FeB-type TiB(001) contact to cubic ZnGa2O4(100) by r²SCAN+rVV10 with HSE06 band edges (remark: this method failed a lab check: a barrier's change between two metals on one substrate) -> electron Schottky barrier 0.30 eV, hole Schottky barrier 4.12 eV
Fm-3m TaN(100) on Ia-3 Lu2O3(100) by r²SCAN+rVV10 with HSE06 band edges (remark: this method failed a lab check: a barrier's change between two metals on one substrate) -> electron Schottky barrier 1.68 eV, hole Schottky barrier 4.03 eV
Ga(010) in contact with VB(111) (CrB type) by r²SCAN+rVV10 -> work of separation (WoS) 2.75 J m-2, work of adhesion (capped at twice the metal surface energy) 2.64 J m-2, contact angle θ 0 deg, film–substrate separation 1.68 Å
TiSi/Si(110) metal-semiconductor junction, with O segregation by r²SCAN -> energy per unit interface area 0.55 J m-2
HfNi on an a-SiO2 substrate by r²SCAN (remark: a learned potential made the glass) -> effective workfunction Φ_eff 3.758 eV, work function of the separated electrode 3.691 eV
Na/AlAs(001) metal-semiconductor junction by r²SCAN -> energy per unit interface area -0.24 J m-2
rhombohedral Ba3Nb2O8(0001)/monoclinic MnPS3(001) junction by r²SCAN+rVV10 with HSE06 band edges -> ΔE_v (film relative to the substrate) 0.89 eV, ΔE_c (film relative to the substrate) 4.10 eV
P63mc ZnO(11-20) on F-43m GaP(100) by r²SCAN+rVV10 (remark: this method missed its lab check) -> ΔE_c (film relative to the substrate) -1.36 eV
Y impurity at the Ni site of the NiSi(001)/Si(001) heterointerface, 1.12×10¹⁴ per cm² by r²SCAN (remark: another sort of site lies lower; the contact is strongly strained; an idealized interface; this method failed its lab check) -> segregation energy E_seg from the NiSi interior -3.10 eV
P-4m2 Si3Ge(210) [diamond structure (310)] on I-42d CdGeAs2(110) by r²SCAN+rVV10 with HSE06 band edges -> ΔE_v (film relative to the substrate) 0.26 eV, ΔE_c (film relative to the substrate) 0.63 eV
orthorhombic PtO2(110) on a hexagonal MoS2(0001) substrate by r²SCAN+rVV10 -> work of interfacial separation 0.50 J m-2, closest atomic contact across the interface 2.59 Å, interface dipole barrier 1.62 eV
AuIn2/GaAs(100) metal-semiconductor junction by r²SCAN with HSE06 band edges (remark: this method failed its lab check) -> electron Schottky barrier 0.85 eV, hole Schottky barrier 0.37 eV